Calculated properties

Task: estimate the r2SCAN ΔSCF on HSE06 geometries result for a Zr atom (bonded to 6 O at 2.09 to 2.44 Å and 1 Cl at 2.45 Å; bonded to the added Cl; 1.8 Å into the orthorhombic Hf0.5Zr0.5O2 from the interface) at an O vacancy with added Cl (charge -1; 0.6 Å into the orthorhombic Hf0.5Zr0.5O2 from the interface) in a stack of orthorhombic Hf0.5Zr0.5O2(100) on amorphous SiO2 (remark: atoms' shifts narrowly missed their lab check; one small model of the interface; the alloy is an ordered stand-in).
Answer: Zr 3d core-level shift relative to the same atom in the defect-free structure -2.02 eV

Q: What does PBEsol ΔSCF on HSE06 geometries give for a Zr atom (bonded to 5 O at 1.92 to 2.28 Å; 1.8 Å from the defect's centre; 4.5 Å into the amorphous ZrO2 from the interface) at an O vacancy (charge 0; 5.7 Å into the amorphous ZrO2 from the interface) in a stack of a-ZrO2/a-Al2O3 stack (remark: atoms' shifts narrowly missed their lab check; one small model of the interface; includes a wider rearrangement of the stack)?
A: The Zr 3d binding energy shift relative to the average inside the defect-free amorphous ZrO2 is -0.87 eV, the initial-state term of the Zr 3d XPS chemical shift, measured from the mean peak position within the amorphous ZrO2 layer of the model without the defect is -0.49 eV and the ΔBE(Zr 3d), final-state component, w.r.t. avg. BE inside defect-free a-ZrO2 is -0.38 eV.